Computed values

[r2SCAN] In₃Ga₃P₅As (P3m1, no. 156): unit cell dimension a = 4.035 angstrom, cell length c = 19.90 angstrom, ρ_calc = 4.636 g/cm^3, mean distance to the closest neighbouring atom = 2.437 angstrom
[r2SCAN] YInAl2N4 (I-4), +1.5% biaxial strain in the (001) plane: unit cell dimension a = 4.919 angstrom, cell length c = 8.773 angstrom, ρ_calc = 4.908 g/cm^3, mean distance to the closest neighbouring atom = 1.984 angstrom, shortest Y–neighbor distance in the first coordination shell = 2.256 angstrom, maximum distance from Y to its first-shell neighbors = 2.256 angstrom